DFT results

Formula, Case, Method, Remark, Result
pristine Ru(0001), "tetraisopropoxohafnium adsorbed on a full inhibitor layer of butanethiol (bound by BuSH → C4H9S* + ½ H2; 5.7 per nm²), 1.57 nm² surface unit cell", transition-state theory on rev-vdW-DF2//r2SCAN+rVV10, not checked against measurements; with estimated vibrations, log10 of the first-order rate constant for molecular desorption in s⁻¹ at 150 °C 12.6
OH-terminated amorphous SiO2 (4.1 OH nm⁻²), "tetrakis(dimethylamido)hafnium adsorbed on a full inhibitor layer of pivalic acid (bound by tBuCOOH + OH* → C5H9O2* + H2O; 2.8 per nm²), 1.45 nm² surface unit cell", transition-state theory on HSE06-D3(BJ)//r2SCAN+rVV10, not checked against measurements; one patch of a glass that a learned potential made; the slab has a lower form; with estimated vibrations, log10 of the first-order rate constant for molecular desorption in s⁻¹ at 150 °C 11.3; log10 of the first-order rate constant for molecular desorption in s⁻¹ at 250 °C 12.8
hydroxylated m-ZrO2(-111) with 4.5 bridging OH/nm², "tricarbonyl(trimethylenemethane)ruthenium adsorbed on a full inhibitor layer of butylphosphonic acid (bound by BuPO3H2 + OH* → PC4H10O3* + H2O; 4.5 per nm²), 1.33 nm² surface unit cell", transition-state theory on rev-vdW-DF2//r2SCAN+rVV10, not checked against measurements; the reference layer relaxed to a lower form; with estimated vibrations, log10 of the first-order rate constant for molecular desorption in s⁻¹ at 150 °C 12.9
amorphous HfO2 with 6.7 OH per nm², "(cyclopentadienyl)tris(dimethylamido)hafnium adsorbed on a full inhibitor layer of hexanethiol (bound by HexSH + OH* → C6H13S* + H2O; 4.2 per nm²), 1.19 nm² cell", transition-state theory on optB88-vdW//r2SCAN+rVV10, not checked against measurements; one patch of a glass that a learned potential made; with estimated vibrations, log10 of the first-order rate constant for molecular desorption in s⁻¹ at 150 °C 8.9; log10 of the first-order rate constant for molecular desorption in s⁻¹ at 250 °C 10.9; log10 of the first-order rate constant for molecular desorption in s⁻¹ at 350 °C 12.2
AlN(0001) with 0.75 ML NH2 + 0.25 ML NH3 on the surface Al atoms, "(benzene)(1,3-cyclohexadiene)ruthenium adsorbed, 1.00 nm² surface unit cell", transition-state theory on rev-vdW-DF2//r2SCAN+rVV10, not checked against measurements; the polar slab has an unscreened field, log10 of the first-order rate constant for molecular desorption in s⁻¹ at 150 °C 12.2
Si(110) slab with one H adsorbed on each Si atom of the top layer, "SiCl4 adsorbed, 1.25 nm² surface unit cell", transition-state theory on HSE06-D3(BJ)//r2SCAN+rVV10, not checked against measurements, log10 of the first-order rate constant for molecular desorption in s⁻¹ at 150 °C 11.9; log10 of the first-order rate constant for molecular desorption in s⁻¹ at 250 °C 12.7
a-Si3N4 with 4.3 NH2/nm² and 4.3 NH/nm², "(cyclopentadienyl)tris(dimethylamido)hafnium adsorbed on a full inhibitor layer of benzenethiol (bound by PhSH + NH2* → C6H5S* + NH3; 3.4 per nm²), 1.16 nm² surface unit cell", transition-state theory on r2SCAN+rVV10, not checked against measurements; one patch of a glass that a learned potential made; the slab has a lower form; with estimated vibrations, log10 of the first-order rate constant for molecular desorption in s⁻¹ at 150 °C 11.7
bare TiN(100) surface, "tricarbonyl(1,3-cyclohexadiene)ruthenium adsorbed on a full inhibitor layer of butylphosphonic acid (bound by BuPO3H2 → PC4H10O3* + ½ H2; 5.6 per nm²), less one molecule per cell,, 1.78 nm² surface unit cell", transition-state theory on r2SCAN+rVV10, not checked against measurements; with estimated vibrations, log10 of the first-order rate constant for molecular desorption in s⁻¹ at 150 °C 12.4
amorphous Al2O3 with 7.2 OH per nm², "Mo(CO)6 adsorbed on a full inhibitor layer of butyl(dimethylamino)dimethylsilane (bound by SiMe2(nBu)(NMe2) + H* → SiC6H15* + C2H7N; 2.7 per nm²), less one molecule per cell,, 1.11 nm² cell", transition-state theory on rev-vdW-DF2//r2SCAN+rVV10, not checked against measurements; one patch of a glass that a learned potential made; the reference layer relaxed to a lower form; the slab has a lower form; with estimated vibrations, log10 of the first-order rate constant for molecular desorption in s⁻¹ at 150 °C 12.9
pristine W(110), "HfCl4 adsorbed on a full inhibitor layer of isopropanol (bound by iPrOH → C3H7O* + ½ H2; 4.0 per nm²), less one molecule per cell,, 1.48 nm² surface unit cell", transition-state theory on optB88-vdW//r2SCAN+rVV10, not checked against measurements; with estimated vibrations, log10 of the first-order rate constant for molecular desorption in s⁻¹ at 150 °C 12.3
pristine Mo(110), "tricarbonyl(trimethylenemethane)ruthenium adsorbed on a full inhibitor layer of ethanol (bound by EtOH → C2H5O* + ½ H2; 5.9 per nm²), 1.54 nm² surface unit cell", transition-state theory on optB88-vdW//r2SCAN+rVV10, not checked against measurements; it binds more strongly between the inhibitors; with estimated vibrations, log10 of the first-order rate constant for molecular desorption in s⁻¹ at 150 °C 12.4
"4H-SiC(0001), with one H on each top Si atom", "aniline adsorbed, 0.98 nm² cell", transition-state theory on rev-vdW-DF2//r2SCAN+rVV10, not checked against measurements; on the hexagonally stacked one of this polytype's two terraces, log10 of the first-order rate constant for molecular desorption in s⁻¹ at 150 °C 12.6
clean C54-TiSi2(001), "HfCl4 adsorbed on a full inhibitor layer of 3-hexyne (bound by hexyne → C6H9* + H*; 2.6 per nm²), 1.57 nm² surface unit cell", transition-state theory on optB88-vdW//r2SCAN+rVV10, not checked against measurements; the slab has a lower form; with estimated vibrations, log10 of the first-order rate constant for molecular desorption in s⁻¹ at 150 °C 11.2; log10 of the first-order rate constant for molecular desorption in s⁻¹ at 250 °C 12.3; log10 of the first-order rate constant for molecular desorption in s⁻¹ at 350 °C 12.9
bare Cu(111), "tetrakis(dimethylamido)hafnium adsorbed on a full inhibitor layer of benzenethiol (bound by PhSH → C6H5S* + ½ H2; 5.4 per nm²), less one molecule per cell,, 1.48 nm² cell", transition-state theory on optB88-vdW//r2SCAN+rVV10, not checked against measurements; with estimated vibrations, log10 of the first-order rate constant for molecular desorption in s⁻¹ at 150 °C 10.4; log10 of the first-order rate constant for molecular desorption in s⁻¹ at 250 °C 12.1
OH-terminated amorphous Ta2O5 (4.7 OH nm⁻²), "MoO2Cl2 adsorbed on a full inhibitor layer of butylphosphonic acid (bound by BuPO3H2 + OH* → PC4H10O3* + H2O; 4.7 per nm²), 1.27 nm² surface unit cell", transition-state theory on optB88-vdW//r2SCAN+rVV10, not checked against measurements; one patch of a glass that a learned potential made; the slab has a lower form; with estimated vibrations, log10 of the first-order rate constant for molecular desorption in s⁻¹ at 250 °C 11.8; log10 of the first-order rate constant for molecular desorption in s⁻¹ at 400 °C 12.8
"amorphous TiO2 with 4.1 OH/nm², functionalized by O-H* + MoO2Cl2 → O-MoO2Cl* + HCl", "H2 adsorbed, 1.46 nm² surface unit cell", transition-state theory on rev-vdW-DF2//r2SCAN+rVV10, not checked against measurements; one patch of a glass that a learned potential made; the precursor's own reaction is doubtful, log10 of the first-order rate constant for molecular desorption in s⁻¹ at 150 °C 12.5; log10 of the first-order rate constant for molecular desorption in s⁻¹ at 250 °C 12.4; log10 of the first-order rate constant for molecular desorption in s⁻¹ at 350 °C 12.4; log10 of the first-order rate constant for molecular desorption in s⁻¹ at 450 °C 12.3